Calculated properties

At the rev-vdW-DF2 level, the formation of Al(CH3)2* and H* from AlH(CH3)2* on the Al/Ir-terminated IrAl(110) slab with PF3 preadsorbed at a surface density of 2.9 nm⁻² (in-plane cell area 1.02 nm²) (remark: this method missed its lab check on clean surfaces' barriers; no saddle, as the path falls straight to the products) shows a maximum energy along the proposed reaction path, relative to the gas-phase reactant of -2.49 eV.
At the RPBE//rev-vdW-DF2 level, MoI4(a) → MoI3(a) + I(a) on Si-terminated t-MoSi2(112) predosed to a coverage of 8.1 Cl atoms/nm² (in-plane cell area 1.24 nm²) (remark: the layer has a lower arrangement that the search missed; the surface itself rearranges; the layer rearranges into a higher form than its reference, and a lower one may exist; may include a further rebuilding of the surface; no saddle, and the path may rise further) shows a maximum energy along the proposed reaction path, relative to the gas-phase reactant of 3.34 eV.
At the rev-vdW-DF2 level, H transfer to the surface, BH2OC(CH3)(CHC(CH3)(O))* → BHOC(CH3)(CHC(CH3)(O))* + H*, on Ir(211) (remark: this method missed its lab check; the path may not begin at the reactant's pose; no saddle, as the path falls straight to the products) shows a maximum energy along the proposed reaction path, relative to the gas-phase reactant of -2.57 eV.
At the r2SCAN+rVV10//rev-vdW-DF2 level, the reaction Co(tmeda)Cl2* → Co(tmeda)Cl* + Cl* on Si-terminated CoSi2(111) precovered with 16.1 Si per nm² (1.49 nm² cell, tmeda: tetramethylethylenediamine) (remark: the same calculation in rev-vdW-DF2 missed its lab check on clean surfaces' barriers; no saddle, as the path falls straight to the products; a reactant or product has no intact minimum) shows a maximum energy along the proposed reaction path, relative to the gas-phase reactant of -1.96 eV.
According to optB88-vdW//rev-vdW-DF2, the surface dissociation step O2(ad) → 2 O(ad) on rhodium(211) with a pre-existing oxygen coverage of 7.5 atoms per nm² (in-plane cell area 1.07 nm²) (remark: the same calculation in rev-vdW-DF2 missed its lab check on clean surfaces' barriers; the layer rearranges into a higher form than its reference, and a lower one may exist; any barrier to entering the layer is left out; no saddle, as the path falls straight to the products) has a maximum energy along the proposed reaction path, relative to the gas-phase reactant of -1.20 eV.
According to rev-vdW-DF2, the reaction AlH2(Cp)* → AlH2* + (Cp)* on Al-terminated Ni2Al3(10-11) (remark: this method missed its lab check; an earlier saddle may be higher; no saddle was found on the path) has a maximum energy along the proposed reaction path, relative to the gas-phase reactant of -2.13 eV.